Simulation summary

Within r²SCAN, tetragonal Cu8Sn (space group No. 139) is found to have a real relative permittivity (n² − k²) at 633 nm of -12 and an ε″(633 nm) of 5.3.